When MgMn$_2$Au$_8$ in C2/m is calculated with r²SCAN+SOC, the orbital moment μ$_L$ of Mn for b-axis magnetisation is -0.003 μB and the orbital magnetic moment of manganese with spins along [1 0 $\bar{4}$] is -0.006 μB.